At the PBEsol on HSE06 geometries level, Os on Mg's site in MgO [Fm-3m] (charge +2, spin 1, about D4h symmetry, nucleus: O with 1 Os at 2.05 Å and 5 Mg at 2.14 to 2.21 Å, 2.05 Å from the atom with the most spin, mean of 4 alike) shows an a_iso(¹⁷O) of -0.82 MHz, a ¹⁷O dipolar hyperfine coupling T (A∥ = a_iso + 2T) of -4.79 MHz, a ¹⁷O quadrupolar coupling constant CQ of -4.30 MHz and a N↑ − N↓ in the atom's Voronoi cell of 0.059 electrons.

At the RPBE//rev-vdW-DF2 level, H2O on Ru(0001) in the presence of preadsorbed Cp (1.9 × 10¹⁴ cm⁻²) (lateral cell area: 1.59 nm²) (remark: the same calculation in rev-vdW-DF2 missed its lab check on clean surfaces; the clean surface's cell may differ in width) shows an E_ads − E_ads(clean surface), positive if weaker of 0.20 eV.

According to r2SCAN on HSE06 geometries, interstitial Ta in alpha-Al2O3 [R-3c] (charge +1, spin 1, about S6 symmetry, nucleus: O with 4 Al at 1.87 to 2.23 Å and 1 Ta at 2.15 Å, 2.15 Å from the atom with the most spin, mean of 6 alike) (remark: in a test radical the isotropic part was over 25% off the all-electron value) has an a_iso(¹⁷O) of -3.02 MHz and a ¹⁷O dipolar hyperfine coupling T (A∥ = a_iso + 2T) of 2.28 MHz.

According to collision-limit rate theory on PW6B95-D3(BJ)//ωB97X-D3(BJ), NbH3F2 + BH3 → NbH4F + BH2F (gas-phase ligand exchange) (remark: not checked against measurements; no saddle was found, and the real rate may be far lower; one step's saddle wasn't found in DFT; the pair may be trapped as a complex) has a log10 of the upper-bound bimolecular rate constant in cm³/(molecule·s) at 100 °C (high-pressure limit) of -18.8, a log10 of the upper-bound bimolecular rate constant in cm³/(molecule·s) at 200 °C (high-pressure limit) of -16.5, a log10 of the upper-bound bimolecular rate constant in cm³/(molecule·s) at 300 °C (high-pressure limit) of -15.0 and a log10 of the upper-bound bimolecular rate constant in cm³/(molecule·s) at 400 °C (high-pressure limit) of -13.9.

At the PBEsol on HSE06 geometries level, Si on C's site (charge 0; 0.4 Å into the 4H-SiC from the interface at the C face (000-1) of 4H-SiC; nearest its centre are Si at 0.0 Å, Si at 2.2 Å and Si at 2.2 Å) in a stack of SiO2/4H-SiC stack with (0001) and (000-1) interfaces (remark: atoms' shifts narrowly missed their lab check; one small model of the interface) shows an initial-state Si 2p CLS due to the defect, average of 2 atoms at r = 2.2 Å from the defect center, the 3rd highest of 3 sets at that distance of -0.55 eV, a change in Si 2p binding energy on introducing the defect (initial-state model, single-atom value, 2nd highest among 3 kinds of site 2.2 Å from the defect centre) of -0.46 eV, a defect-induced Si 2p BE shift without final-state effects (one atom 2.2 Å from the defect center, maximum signed value of the 3 site types there) of -0.23 eV, a defect-induced O 1s BE shift in the initial-state approximation (one atom, 3.0 Å from the defect center) of -0.11 eV, a defect-induced chemical shift of the oxygen 1s binding energy (initial state, one atom, lower-valued of 2 environments at 3.1 Å from the defect centre) of 0.00 eV and an initial-state O 1s BE shift due to the defect for the atom with the higher of 2 distinct values 3.1 Å from its center of 0.16 eV.

At the HSE06 on r2SCAN geometries level, a Zn atom (with a share of the trapped electrons; neighbours O at 1.97, 2.04 and 2.10 Å; nearest metal Zn at 2.58 Å; 1.64 Å from the defect) at an O vacancy with one H 2.2 Å away (charge -1; as H on metal; the missing O was bonded to 4 Zn; the metals nearest to the vacant site are Zn at 1.6 Å, Zn at 1.6 Å, Zn at 1.9 Å, Zn at 2.3 Å and Zn at 3.4 Å) in amorphous In-Zn-O with In:Zn = 1:5 (remark: such values missed their lab check; a learned potential made the glass; it may ionize in a larger cell; metals trap two of the electrons, and in HSE06 such forms are almost never as stable as charge +1) shows a ⁶⁷Zn quadrupole coupling constant (C_Q) of -18.9 MHz and an EFG asymmetry parameter η of 0.43.

At the LDA on r2SCAN+rVV10 geometries level, a free-standing (110) slab of tetragonal (P42/nmc) Hf0.5Zr0.5O2 with 6 cation layers (hkl in the 3.6 × 3.6 × 5.2 Å setting, alternating-plane Hf/Zr ordering, each face carrying 1 × (3 O → 2 N) in a 26 Å² surface cell) (remark: not checked against measurements; it may have no barrier to the lower form; only metastable) shows a specific surface energy (mean of both faces, relative to the crystal and free NH3 and H2O at 0 K) of 5.2 J/m² and an absolute vacuum-level difference between the two surfaces of 1.51 eV.

At the r2SCAN+rVV10 level, the reaction Ni* + 2 Cl* + 2 HBr(g) → NiBr2(g) + 2 HCl(g) at the added Ni atom (originally bonded to 4 Cl) on (10-14) NiCl2 with one additional NiCl2 unit (A = 1.44 nm² per surface cell) (remark: this method missed its lab check on which materials etch) shows an overall reaction energy per atom removed of 1.16 eV.

At the r2SCAN on HSE06 geometries level, Sn_{P} in 3C-GaP (charge 0, spin 1/2, about C1 symmetry, nucleus: P with 4 Ga at 2.34 to 2.37 Å, 3.94 Å from the atom with the most spin) (remark: the isotropic part lacks core polarization) shows an isotropic ³¹P hyperfine coupling constant of 43.4 MHz and a dipolar ³¹P hyperfine coupling T (A∥ = A_iso + 2T) of 18.8 MHz.

At the PBEsol on HSE06 geometries level, Ni_{Al} in w-AlN (charge +1, spin 1, about C3v symmetry, nucleus: Al with 4 N at 1.88 to 1.90 Å, 3.14 Å from the atom with the most spin, mean of 6 alike) (remark: may be spin-contaminated) shows a N↑ − N↓ in the atom's Voronoi cell of 0.011 electrons.

According to r²SCAN, wurtzite ZnO with La on 12.5% of the cation sites and compensating vacancies on 6.25% of the cation sites (stress-free, one quasi-random Zn39La6O48 cell, uniform polarization reversal through the layered hexagonal structure) (remark: not checked against measurements) has an energy barrier to polarisation reversal, ΔEb of 148.3 meV per formula unit, an energy of the polarization-reversed state with respect to the starting state, for a fixed dopant arrangement of 24.3 meV per formula unit and a half of the polarisation reversal 2P_s along the c-axis of 82.5 μC/cm².

At the GGA-PBEsol level, C_{S}-Va_{S} in tungstenite (WS2) [P63/mmc] (2H polytype, at the measured lattice, charge -1, Cs but nearly C3v symmetry, local vibrational mode: the 2nd highest of 3, mainly a stretch of W-C) shows a harmonic frequency of 750 cm⁻¹.

According to r2SCAN on HSE06 geometries, In on P's site in zinc-blende InP [F-43m] (charge 0, spin 1, about C3v symmetry, nucleus: In with 4 P at 2.55 to 2.56 Å, 6.48 Å from the atom with the most spin, mean of 6 alike) has a N↑ − N↓ in the atom's Voronoi cell of 0.014 electrons.

According to HSE, P substituting for In near the pseudomorphic In0.5Ga0.5As/InP(001) interface (3.8 Å deep in InP, measured from interface 1, 4-fold coordinated by P) (remark: one site in one model) has an integrated spin density in charge state +2 of 0.00 μB, a shortest bond length of the P atom, to P, charge state +2 of 2.253 angstrom and an IAO charge of the P atom, charge state +2 of 0.47 e.

According to r²SCAN, Ge_{Zn} in zinc-blende ZnSe [F-43m] (total magnetization (μB): 0 for q = +2, 1 for q = +1) (remark: such barriers missed their lab check, and real ones can be far lower) has a non-radiative electron-capture barrier by Marcus theory, starting from charge state +2 of 0.23 eV, a hole capture barrier Eb (classical, CCD, initial charge state q = +1) of 0.02 eV and a Marcus hole-capture barrier, q = +1 of 0.01 eV.

According to r2SCAN+rVV10, the reaction Sn-O + H2O → Sn-OH + H-O of one molecule with one Sn-O bond in a-SnO2 (a single typical 2.22 Å bond between the attacked Sn (bound to 7 O) and the leaving O (bound to 3 Sn, angles to the bond 113° and 139°)) (remark: this method missed its lab check on reaction energies; a learned potential made the glass; other bonds change too; the search is unsure in glasses with a metal; the attacked bond doesn't fully break) has an E(product) − E(empty glass) − E(free molecule) of 0.70 eV.

At the DD-RSH-CAM level, a substitutional vanadium impurity at the Li site in ferroelectric LiNbO3 [R3c] (remark: the carriers may be the host's own; a charge may not be stable; a further charge may be stable; this method missed its lab check) shows a lowest stable defect charge state of -2 e.

According to LAK on r2SCAN geometries, an O atom (bonded to 2 In and 1 Ga; to 2 In, 1 Ga and 1 Zn without the defect; 3.30 Å from the defect) at an O vacancy with one H 3.9 Å away (charge -1; as H on metal; the missing O was bonded to 2 In and 1 Ga; the metals nearest to the vacant site are In at 1.6 Å, In at 2.0 Å, In at 2.9 Å, In at 3.5 Å and Ga at 3.5 Å) in low-density non-crystalline InGaZnO4 (mass density 5.24 g/cm³) (remark: such values missed their lab check; a learned potential made the glass; metals trap two of the electrons, and in HSE06 such forms are almost never as stable as charge +1) has a ¹⁷O QCC (C_Q) of 2.58 MHz.

According to ωB97X-D3(BJ), the transition state for the protolysis reaction MoF5 + (CH3)2NNH2 → Mo(CH3N(CH3)NH)F4 + HF in the gas phase (reaction path with 2S+1 = 2) has an imaginary frequency magnitude of 572 cm⁻¹, a Hirshfeld charge of the first reactant fragment of -0.37 e and a sum of atomic spin populations over the first reactant of 0.99.

According to r2SCAN ΔSCF, Lu_{Hf}-Zr_{Hf} in baddeleyite-type HfO2 (charge -1, atom: O with 1 Zr at 2.00 Å, 1 Hf at 2.09 Å and 1 Lu at 2.15 Å, 2.0 Å from the defect) (remark: such values missed their lab check) has an O 1s BE shift referenced to the same crystallographic site in the pristine host of -0.52 eV, an O 1s XPS chemical shift vs. the mean of all oxygen sites in the defect-free crystal of -0.77 eV, an initial-state contribution to the O 1s core-level shift relative to the same site in the perfect crystal of -0.49 eV and a screening contribution to the O 1s binding-energy shift with respect to the corresponding site in the pristine crystal of -0.03 eV.

According to r2SCAN ΔSCF on HSE06 geometries, an added As atom (bonded to 3 As at 2.46 to 2.48 Å; 8.1 Å into the In0.5Ga0.5As from the interface) at As on Ga's site with added H (charge +1; 8.8 Å into the In0.5Ga0.5As from the interface) in a stack of Al2O3 on the As-terminated In0.5Ga0.5As(001) surface (remark: atoms' shifts narrowly missed their lab check; one small model of the interface; the alloy is an ordered stand-in) has an As 3d binding energy minus its average over interior sites of the In0.5Ga0.5As without the defect of 1.33 eV.

According to r2SCAN with semicore states, a Zn atom (bonded to 5 O at 2.03 to 2.24 Å) in amorphous InGaZnO_x (In/Ga/Zn molar ratio 1/3/6) (undefected host, quenched structure no. 7) (remark: such values missed their lab check; a learned potential made the glass) has a ⁶⁷Zn quadrupole coupling constant (C_Q) of 18.4 MHz.

At the HSE level, Ga_As near the interface of Al2O3 on GaAs(001) with As termination (9.4 Å into the GaAs from interface 2, the lower As-terminated (001) face of GaAs against Al2O3, at a site bonded to 4 Ga, Fermi level at the VBM of GaAs, against α-Ga and grey As) (remark: one site in one model; not converged with the cell's size; a hybrid's energy for a metal is a doubtful reference; not checked against measurements) shows a defect formation energy in charge state +2 of 2.79 eV, a defect formation energy in charge state +1 of 2.55 eV, a defect formation energy in charge state 0 of 2.53 eV and a defect formation energy in charge state -1 of 2.93 eV.

At the r2SCAN on r2SCAN+rVV10 geometries level, an O atom (in Cl2OS; bonded to S, and to Si of the surface) of reacted SOCl2 (turned into CH3Cl2OS (with CH3 from the slab, on Si)) on α-cristobalite SiO2(101) with 2.4 OSiMe3 and 2.4 OH per nm² (coverage 0.61 per nm²) (remark: one of several forms of this termination; other products may be lower) shows a ground-state Bader charge of O of -1.38 e, a Bader charge on core-ionised O, counting the hole's positive charge of -0.82 e and an adsorbate's uptake of Bader electrons in response to core ionisation (overstates the charge transfer) of 0.27.